Computed values

cubic perovskite PbSnO3 in Pm-3m; DFT (PBE); mean electron effective mass 0.25 m_e